Calculated properties

When MgB₇ (space group Cmmm) is calculated with r²SCAN+rVV10, the bulk modulus B_0 is 179 GPa. When TiHf₂O₆ (space group P2₁/c) is calculated with r2SCAN, the bulk modulus B_0 is 199 GPa. When Cu3In5Sn (space group P3m1) is calculated with r2SCAN, the bulk modulus B_0 is 71 GPa. When Magnéli phase Ti₉O₁₇ is calculated with r²SCAN+U, the bulk modulus B_0 is 205 GPa. When Bi₃RhMg₄Rb₄ (space group C2/m) is calculated with r2SCAN, the bulk modulus B_0 is 19 GPa. We ran r2SCAN on CdGa35N36 (space group P3m1) and found that its bulk modulus B_0 is 193 GPa. We ran r2SCAN on Ca₈Ba₄H₂₁F₃ (space group P321) and found that its bulk modulus B_0 is 43 GPa. When Au₄Li₁₅ (space group I4̄3d) is calculated with r2SCAN, the bulk modulus B_0 is 30 GPa. We ran r²SCAN+rVV10 on Zn₃MgAs₄ (space group P2₁) and found that its bulk modulus B_0 is 69 GPa. We ran r2SCAN on Ga₂CdGeAs₄ (space group I4̄2m) and found that its bulk modulus B_0 is 66 GPa. We ran r2SCAN on Al2BiSb (space group I-42d) and found that its bulk modulus B_0 is 50 GPa. We ran r2SCAN on Co3NiRh4Ga8 (space group Pm-3m) and found that its bulk modulus B_0 is 189 GPa. When elpasolite LaNaCs₂F₆ is calculated with r2SCAN, the bulk modulus B_0 is 35 GPa. We ran r²SCAN+U on Sc₄Ni₅Mg₁₀O₂₁ (space group C2/m) and found that its bulk modulus B_0 is 165 GPa. When GaMg₃AgTe₅ (space group C222) is calculated with r²SCAN+rVV10, the bulk modulus B_0 is 42 GPa. We ran r2SCAN on AlTlAu₂Th (space group P4/nmm) and found that its bulk modulus B_0 is 98 GPa. When KZr2O2N (space group P63/mmc) (no spin) is calculated with r2SCAN, the bulk modulus B_0 is 131 GPa. When B24SbAs23 (space group P31m) is calculated with r²SCAN+rVV10, the bulk modulus B_0 is 142 GPa. We ran r²SCAN+U on Li2NiO3 (space group C2/c) and found that its bulk modulus B_0 is 134 GPa. We ran r²SCAN+rVV10 on half-Heusler PtTiGe (space group F4̄3m) and found that its bulk modulus B_0 is 172 GPa. When Na2SrO2 (space group P-3m1) is calculated with r²SCAN+rVV10, the bulk modulus B_0 is 71 GPa. We ran r²SCAN+rVV10 on In₂Cd₂Cu₂TlLiS₈ (space group Pmm2) and found that its bulk modulus B_0 is 59 GPa. When Ta₄Mg₅O₁₅ (space group P1) is calculated with r2SCAN, the bulk modulus B_0 is 174 GPa. We ran r2SCAN on AuCa₂Si₃ (space group P6/mmm) and found that its bulk modulus B_0 is 76 GPa.